Compound  Space group  System  Method  Remark  Result
slab of Pca2_1 ZrO2(111) in contact on both sides with the (111) surface of short-circuited molybdenum electrodes  -  6 cation layers in the film, Mo (bcc, Im-3m) strained to the film's in-plane lattice, sharp-interface monodomain model, P defined with respect to cubic fluorite  LDA on r2SCAN+rVV10 geometries  the same calculation in HSE06 missed its lab check; the electrode is strained by up to 6.8%  electron Schottky barrier height with polarization pointing away from the interface 0.59 eV; Φn (P pointing toward the interface) 0.86 eV; EF − EV at the interface that the polarisation points away from 3.21 eV; φBp at the interface where P points from the film into the electrode 2.94 eV
organosilicate glass (SiCOH) with CH3/Si = 1 (Si22C22O33H66 model)  -  reaction Si-O + HCl → Si-Cl + H-O of one molecule with one Si-O bond, at one 1.64 Å bond picked for a low transition state, with the attacked Si bonded to O at 1.61, O at 1.64, O at 1.64 and C at 1.84 Å, and the leaving O to 2 Si at an angle of 127° to the bond  r2SCAN+rVV10  the glass is a bond-switching model; rough, as the saddle's unstable mode wasn't resolved  zero-point energy (ZPE) contribution to the transition state energy, referenced to the isolated molecule and the empty glass 0.12 eV
bare TiN(100)  -  reaction [C5H7O2]* + Ru(dmbd)(CO)3 → [C5H7O2]Ru(dmbd)(CO)2* + CO (Ru(dmbd)(CO)3 = tricarbonyl(2,3-dimethylbutadiene)ruthenium) at a full inhibitor layer of acetylacetone (enol) (bound by Hacac → C5H7O2* + ½ H2; 3.4 per nm²), less one molecule per cell,, 1.78 nm² cell, gas at 10 Pa  transition-state theory on rev-vdW-DF2//r2SCAN+rVV10  not checked against measurements; from a constrained structure, not a true saddle; its electronic state is in doubt; the final products' energy is unknown; with estimated vibrations  log10 of the net rate per site in s⁻¹ at 150 °C, for this reaction in the absence of competing ones -35.2; log10 of the net rate per site in s⁻¹ at 250 °C, for this reaction in the absence of competing ones -29.1; log10 of the net rate per site in s⁻¹ at 350 °C, for this reaction in the absence of competing ones -25.0
8-formula-unit CaTiO3 perovskite supercell with 2 Zr substituted for Ti  -  one quasirandom arrangement, vanishing stress tensor, sp. gr. P1, pseudocubic directions labeled so that a ≤ b ≤ c  DFT-PBEsol  the same calculation in PBEsol on the r2SCAN+rVV10 structure missed its lab check; functionals give different space groups  optical relative permittivity parallel to a 5.73; high-frequency dielectric constant along b 5.65; cc component of the high-frequency dielectric tensor ε∞ 5.52
Hf0.5Zr0.5O2 in the antipolar orthorhombic phase, space group Pbca (No. 61)  -  in-plane cell vectors of the polar phase's (111) plane scaled by -1% biaxial strain, own orientation of lowest energy, one special quasi-random Hf16Zr16O64 cell  HSE06 on r2SCAN+rVV10 geometries  not checked against measurements  theoretical E_gap 5.70 eV
RuAl  Pm-3m  Zr on Ru's site  PBEsol + defect scattering theory  not checked against measurements; may not be converged with the cell's size  dilute-limit defect resistivity per at.% 9.29 μΩ cm per at.%
activated complex of the gas-phase reaction between SiCl3(CH2CH2CH3) and Si(OH)(OSiH3)3 yielding Si(OSiH3)3(OSiCl2(CH2CH2CH3)) and HCl  -  singlet path; second reactant: a molecular model of a lone silanol; surface modeled: silica  ωB97X-D3(BJ)  -  breaking Si–Cl bond length 2.54 Å; Mayer bond order (MBO) of the Si–Cl bond being broken 0.55; breaking H–O bond length 1.05 Å; Mayer bond order (MBO) of the H–O bond being broken 0.63; r(Si–O) for the bond being formed 1.75 Å; Mayer bond order (MBO) of the Si–O bond being formed 0.87
amorphous In-Zn oxide (In:Zn = 1:3)  -  Zn atom (bonded to 3 O and 1 H; to 4 O without the defect; 1.79 Å from the defect) at an O vacancy holding one H (charge +1; as H on metal; the missing O was bonded to 1 In and 3 Zn; nearest metals Zn at 1.9 Å, Zn at 2.0 Å, In at 2.3 Å, Zn at 2.4 Å and Zn at 3.1 Å)  LAK on r2SCAN geometries  such values missed their lab check; a learned potential made the glass  nuclear quadrupole coupling constant C_Q of ⁶⁷Zn 23.0 MHz
Be and Si co-doped wurtzite AlN (8.33% and 8.33% of cation sites, respectively)  -  cell and ions relaxed to zero stress, one Al40Be4Si4N48 SQS cell, single ferroelectric domain  hybrid DFT (HSE06)  not checked against measurements  stiffness matrix element C11 410 GPa; stiffness matrix element C12 139 GPa; stiffness matrix element C13 109 GPa; stiffness matrix element C33 374 GPa; stiffness matrix element C44 125 GPa
bare W(110) surface  -  reaction Hf(NMe2)4 → Hf(NMe2)3* + NMe2* (Hf(NMe2)4 = tetrakis(dimethylamido)hafnium) at a full inhibitor layer of bis(dimethylamino)dimethylsilane (bound by SiMe2(NMe2)2 → SiC4H12N* + C2H6N*; 1.3 per nm²), supercell area of 1.48 nm²  r2SCAN+rVV10  not checked against measurements; an unconfirmed saddle; the inhibitors move aside, over an unknown barrier  apparent activation energy relative to the separated reactants 1.39 eV; Ea from the adsorbed state 2.16 eV; transition-state destabilization by the inhibitor (positive if raised), inhibited minus uninhibited surface at their respective best sites 4.97 eV
amorphous Ga2O3 (a-Ga2O3)  -  Ga atom (neighbours O at 1.90, 1.94, 1.95, 1.97 and 1.98 Å; nearest metal Ga at 2.76 Å; 4.47 Å from the defect) at an O vacancy (charge +1; the missing O was bonded to 3 Ga; nearest metals Ga at 1.9 Å, Ga at 2.3 Å, Ga at 2.9 Å, Ga at 3.2 Å and Ga at 3.5 Å)  HSE06 on r2SCAN geometries  not checked against measurements; a learned potential made the glass; this method's Ga and In couplings were 30 to 70% too small in two measured radicals; the isotropic part lacks core polarization; this form is never the stable one in HSE06  isotropic hyperfine coupling a_iso of gallium-69 20.1 MHz; principal ⁶⁹Ga hyperfine coupling constant of smallest magnitude 19.5 MHz; intermediate-magnitude ⁶⁹Ga A-tensor principal component 19.8 MHz; ⁶⁹Ga hyperfine coupling Azz (largest-magnitude principal value) 20.9 MHz
HfZrO4 (HZO)  No. 7  N(O)-V(O) pair, polar orthorhombic phase, Hf and Zr in alternate (001) planes, charge 0, spin 1/2, on the O site with 1 Hf and 2 Zr at a mean 2.11 Å and the O site with 2 Hf and 2 Zr at a mean 2.19 Å, about C1 symmetry, nucleus: Hf with 5 O at 2.08 to 2.19 Å and 1 N at 2.13 Å, 3.93 Å from the atom with the most spin  DD-PBE0 on HSE06 geometries  the isotropic part lacks core polarization  ¹⁷⁷Hf isotropic hyperfine parameter a_iso 56.7 MHz; ¹⁷⁷Hf dipolar HFC A_dip (A∥ = A_iso + 2A_dip) 6.85 MHz
Gd-doped wurtzite GaN with Gd on 16.7% of cation sites  -  (0001) film, -3% biaxial strain, one Ga40Gd8N48 SQS, single-domain  DFT (r2SCAN)  not checked against measurements  stiffness matrix element C11 312 GPa; stiffness matrix element C12 158 GPa; stiffness matrix element C13 121 GPa; stiffness matrix element C33 336 GPa; stiffness matrix element C44 62 GPa
an isolated pair of neutral K and In atoms  -  lowest electronic state found, head-on collision, by centre-of-mass energy  scalar-relativistic r2SCAN  not checked against measurements  minimum interatomic separation R_min in a collision at 1 eV 2.357 Å; minimum interatomic separation R_min in a collision at 3 eV 2.090 Å; minimum interatomic separation R_min in a collision at 10 eV 1.744 Å; minimum interatomic separation R_min in a collision at 30 eV 1.430 Å; minimum interatomic separation R_min in a collision at 100 eV 1.100 Å; minimum interatomic separation R_min in a collision at 300 eV 0.831 Å
gas-phase reaction HfPh(NMe2)3 → Hf(NMe2)3 + Ph  -  -  a collision-limit estimate on ωB97M(2)//PBE0-D3(BJ)  not checked against measurements  log10 k∞ (s⁻¹), upper bound, 200 °C -24.0; log10 k∞ (s⁻¹), upper bound, 300 °C -16.4; log10 k∞ (s⁻¹), upper bound, 400 °C -11.1
single-layer HfSe2 capped with an oppositely oriented SnSe2 monolayer in the AbC BaC arrangement  -  site order bottom to top, uppercase = anion, coherently strained layers  optB86b-vdW  not checked against measurements  valence band maximum with respect to the top-surface vacuum level -5.818 eV; E_CBM − E_vac (top side) -5.357 eV
gas-phase ion-pair formation e⁻ + Se(OH)(OEt) → Se(OEt)⁺ + OH⁻ + e⁻  -  -  PBE0-D3(BJ)//ωB97X-D3(BJ)  not checked against measurements  thermodynamic threshold energy at 0 K 9.70 eV
wz-GaN with Zr and compensating vacancies on 12.5% and 4.17% of the cation lattice sites, respectively  -  stress-free, Ga40Zr6N48 SQS supercell, one configuration  r2SCAN+rVV10  -  CN_eff(Ga) 4.0; average bond length lav of Ga 1.949 Å; CN_eff(Zr) 4.0; average bond length lav of Zr 2.072 Å; CN_eff(N) 3.8; average bond length lav of N 1.960 Å
Si–O bond cleavage in Si(OSiH3)2Cl-OSiH3 (a cluster model of SiO2) by HF2⁻ in aqueous solution  -  extra explicit waters: 3, etchant: 1 M, mechanism: associative  LC-ωPBE-D3(BJ)/SMD//B3LYP-D4  this method missed its lab check  Gibbs free energy of the reactant complex relative to the separated reactants at 25 °C 37.4 kJ mol⁻¹; ΔG_TS1 relative to the sum of the isolated reactants (Si–F bond making, T = 25 °C) 48.7 kJ mol⁻¹; relative free energy ΔG of the adduct IM1 at 25 °C (separated reactants taken as zero) 29.3 kJ mol⁻¹; G_rel of intermediate 2 (adduct, 25 °C, reference: reactants at infinite separation) 40.1 kJ mol⁻¹; free energy of the third transition state (Si-O bond breaking) with respect to the isolated reactants at 25 °C 53.5 kJ mol⁻¹; Gibbs energy ΔG of the post-reactive complex relative to the reactants at infinite separation (25 °C) 6.8 kJ mol⁻¹
the gas-phase dissociative ionization e⁻ + SiI(OMe)3 → Si(OMe)3 + I⁺ + 2 e⁻  -  -  PBE0-D3(BJ)//ωB97X-D3(BJ)  not checked against measurements  thermodynamic threshold energy at 0 K 13.93 eV
the gas-phase reaction Sb(tBu)Cl2 → SbCl2 + tBu  -  -  a collision-limit estimate on ωB97M-V//PBE0-D3(BJ)  not checked against measurements  log10 k∞ (s⁻¹), upper bound, 200 °C -3.9; log10 k∞ (s⁻¹), upper bound, 300 °C 0.2; log10 k∞ (s⁻¹), upper bound, 400 °C 3.1
clean NiAl(110)  -  F atom (bonded to Al of the surface) of reacted SF4 (split into S (on Al and Ni), 2 × F (on Al and Ni) and 2 × F (on Al)), at a coverage of 1.08/nm²  r2SCAN on r2SCAN+rVV10 geometries  other products may be lower  ground-state partial charge on F from Bader analysis -0.84 e; F Bader charge (core-hole state, incl. hole charge) -0.09 e; number of electrons gained by the adsorbate on core-hole formation from Bader analysis, which overestimates the charge transfer 0.33
gas-phase reaction Ir(EtCp)(chd) + NH3 → Ir(NH2)(chd) + EtCpH  -  chd: 1,3-cyclohexadiene  PBE0-D3(BJ)  -  imaginary frequency of the transition state (absolute value) 1230 cm-1; transition-state N-H bond length (bond being broken) 1.371 Å; transition-state Ir-C bond length (bond being broken) 3.060 Å; dTS(C-H), forming bond 1.328 Å; dTS(Ir-N), forming bond 2.042 Å
bulk solid ScF3  Pm-3m  etch reaction ScF3(s) + CO(g) → ScF3(CO)(g)  RPBE//r2SCAN+rVV10  only r2SCAN+rVV10 has a lab check's verdict  total reaction energy per atom removed 2.03 eV